First-principles data

Crystal & Symmetry & System & Functional & Result \\
\hline
GeSb2Te4 & R-3m & neutral Sb vacancy, 28-atom cell & DFT-r2SCAN & density of states within about 0.4 eV of the Fermi level 0.477 states/eV per atom \\
hexagonal ScAgGe & P$\bar{6}$2m, no. 189 & - & DFT-HSE06 & density of states within about 0.4 eV of the Fermi level 0.140 states/eV per atom \\
rhombohedral MnFe$_4$Co$_3$ & R$\bar{3}$m, no. 166 & - & r2SCAN-L & density of states within about 0.4 eV of the Fermi level 0.589 states/eV per atom; spin polarisation near the Fermi level 12.49 %; largest spin moment on one atom 2.998 μB \\
orthorhombic Ba$_5$Ag$_2$Sn & Fmmm, no. 69 & Pb dopant on an Ag site, 1-in-8 replacement & DFT-r2SCAN & density of states within about 0.4 eV of the Fermi level 0.876 states/eV per atom \\